{"formula": "CuCdGaS3", "sg": "Cm", "xc": "DFT-r2SCAN", "bulk modulus B0 [GPa]": 74}
{"formula": "Sc3TaN4", "sg": "P63/mmc", "xc": "DFT-r2SCAN", "bulk modulus B0 [GPa]": 252}